The reaction RuO4 → RuO3* + O* at a full inhibitor layer of HCOOH (bound by HCOOH → CHO2* + ½ H2; 7.6 per nm²), less one molecule per cell, on clean (0001) surface of ruthenium (1.57 nm² cell) was studied in r2SCAN+rVV10 (remark: not checked against measurements; its electronic state is in doubt; the inhibitors move aside, over an unknown barrier), where its ΔETS (vs. separated reactants) equals -1.74 eV, its activation barrier from the adsorbed state equals 0.87 eV and its ΔETS, inhibited minus uninhibited surface, each at its best site equals 3.52 eV.

The reaction [C2H3O2]* + RuCp2 → C5H5* + [C2H3O2]Ru(C5H5) (RuCp2 = bis(cyclopentadienyl)ruthenium) at a full inhibitor layer of acetic acid (bound by AcOH + OH* → C2H3O2* + H2O; 0.7 per nm²) on SiOCH, modeled as methylated amorphous SiO2 with 2.8 Si-CH3 and 1.4 OH per nm² (1.45 nm² cell) was studied in HSE06-D3(BJ)//r2SCAN+rVV10 (remark: not checked against measurements; a higher saddle may lie on the way; from a constrained structure, not a true saddle; one patch of a glass that a learned potential made; the slab may have a lower form), where its ΔETS (vs. separated reactants) equals 3.23 eV and its activation barrier from the adsorbed state equals 3.89 eV.